lattice diffusion of Pd in fcc Au
functional: PBEsol
remark: the same calculation in r2SCAN missed its lab check
substitutional Pd energy relative to the most stable Pd site there: 0.00 eV
E(Pd_Au + V_Au pair) − E(most stable Pd state there): 0.63 eV